Calculated properties

r²SCAN predicts that F diffusing interstitially in hafnium boride HfB2 (No. 191) (at the highest saddle for diffusion within the (001) plane, F next to 2 Hf and 4 B) has a shortest F-Hf interatomic distance of 1.90 Å, a shortest F-B interatomic distance of 2.19 Å, a F offset from the nearest ideal Hf position of 1.57 Å and a F jump distance of 1.81 Å.